Simulation summary

## LaAlGe₂, (001) slab, ~7 Å thick, indexed on the ordered crystal's axes, outermost Al replaced by Co
vdW-DF-C09 results
DOS within ~0.2 eV of EF: 0.982 states/eV per atom

## Sb3Te2 [R-3m], P substituting for Te, 1 in 26
PET-OMAD-S (machine-learned potential) results
remark: doubtful: it relaxed to a cell whose proportions differ from the given one's by over 8%
substitution energy E_sub: 0.88 eV

## SrReSi [P4/nmm]
HISS results
DOS within ~0.4 eV of EF: 0.577 states/eV per atom

## RbLaSe2 [R-3m], (11-20) surface, 13.2 Å film
PBEsol results
specific surface energy: 0.58 J m⁻²